Simulation summary

According to PBE, In4 N1 P3 (space group #160) (-1% uniaxial strain along [1-100]) has an average strain perpendicular to the loading direction of 0.304 %.
According to PBEsol, Li2HfMoO6 (space group R3) (-1.5% uniaxial strain along [0001]) has an average strain perpendicular to the loading direction of 0.453 %.